First-principles data

Compound & Case & Theory & Remark & E_TS(covered) − E_TS(clean), both relative to the gas phase [eV] \\
\hline
the reaction Ti(N(CH3)2)2Cl2* → Ti(N(CH3)2)Cl2* + N(CH3)2* on Si-terminated C54-TiSi2(111) precovered with 8.8 Cl per nm² & 1.36 nm² cell & optB88-vdW//rev-vdW-DF2 & the same calculation in rev-vdW-DF2 missed its lab check on clean surfaces' barriers; the surface itself rearranges; counts from the reactant's rearranged layer; the top may be too high, as its layer is in a higher form than the reactant's; the search may have missed a lower arrangement of the layer; may include a further rebuilding of the surface; DFT didn't follow the whole path; it binds differently on the clean surface & 4.61 \\
reaction Ru(Me-amd)2(CO)2* → Ru(CH3NC(CH3)NCH2)(Me-amd)(CO)2* + H* on Ru(0001) precovered with 5.7 CO per nm² & 1.59 nm² cell, Me-amd: N,N'-dimethylacetamidinate & RPBE//rev-vdW-DF2 & the clean surface was searched harder than the layer & 2.21 \\